{"compound": "ilmenite-type ZnSiO3", "space_group": "R-3", "system": "Fe substituting for Zn, 1 in 8", "method": "PBEsol", "net magnetic moment of the simulation cell (spin only) [μ_B]": 4, "largest local magnetic moment (spin contribution) [μ_B]": 3.382}
{"compound": "tantalum pentoxide", "space_group": "Cmmm", "system": "Cr-for-Ta substitution, 1 in 8", "method": "r2SCAN", "net magnetic moment of the simulation cell (spin only) [μ_B]": 1, "largest local magnetic moment (spin contribution) [μ_B]": 0.946}
{"compound": "beta-zinc diphosphide", "space_group": "P21/c", "system": "Br-for-Zn substitution (site 1 of 2), 1 in 16", "method": "PBEsol+D3(BJ)", "remark": "doubtful", "net magnetic moment of the simulation cell (spin only) [μ_B]": 0.174, "largest local magnetic moment (spin contribution) [μ_B]": 0.018}
{"compound": "Rb2KTlI4", "space_group": "P2/m", "system": "neutral Li in an interstitial position, 32-atom cell", "method": "PBEsol", "net magnetic moment of the simulation cell (spin only) [μ_B]": 1, "largest local magnetic moment (spin contribution) [μ_B]": 0.200}
{"compound": "Mg2HfTi3O10", "space_group": "Cm", "system": "neutral Ti vacancy (site 3 of 3), 48-atom cell", "method": "r2SCAN+D3(BJ)-ATM", "net magnetic moment of the simulation cell (spin only) [μ_B]": 0.000, "largest local magnetic moment (spin contribution) [μ_B]": 0.751}
{"compound": "ZrVI6", "space_group": "P-31m", "system": "Te-for-I substitution, 1 in 18", "method": "rVV10", "remark": "not the ground state", "net magnetic moment of the simulation cell (spin only) [μ_B]": 8, "largest local magnetic moment (spin contribution) [μ_B]": 2.506}
{"compound": "Ba2TiSnO6", "space_group": "Amm2", "system": "neutral Cu interstitial, 30-atom cell", "method": "r2SCAN", "remark": "doubtful: the moment doesn't fit the electron count, so bands are partly filled on this k-mesh", "net magnetic moment of the simulation cell (spin only) [μ_B]": 0.750, "largest local magnetic moment (spin contribution) [μ_B]": 0.275}
{"compound": "melilite-type strontium zinc silicate", "system": "Bi-for-Si substitution, 1 in 8", "method": "GAM", "net magnetic moment of the simulation cell (spin only) [μ_B]": 0.999, "largest local magnetic moment (spin contribution) [μ_B]": 0.337}